PBE0-D3(BJ) predicts that gaseous PH2F has a distance from the central P to the ligand H atom of 1.425 Å, a distance from the central P to the ligand F atom of 1.608 Å, an intrinsic atomic orbital charge on the central P of 0.57 e and a Bader partial charge on the P centre of 1.85 e. ωB97X-D3(BJ) predicts that gaseous PH2Et⁺ (doublet, cation of: ethylphosphine) has a center–ligand internuclear distance R(P–H) of 1.403 Å, a center–ligand internuclear distance R(P–C) of 1.794 Å, a narrowest C–P–H angle of 113 degrees, a ∠(C–P–H)_max of 114 degrees and an angle H-P-H of 108 degrees. ωB97X-D3(BJ) predicts that gaseous PH2F⁻ (doublet, anion of: fluorophosphine) (remark: the ion is at best metastable) has a center–ligand internuclear distance R(P–H) of 1.420 Å, a distance between the phosphorus and fluorine atoms of 2.022 Å, a ∠F–P–H of 87 degrees and an angle H-P-H of 94 degrees. ωB97X-D3(BJ) predicts that gaseous PH (name: phosphorus monohydride) has a distance between the phosphorus and hydrogen atoms of 1.425 Å.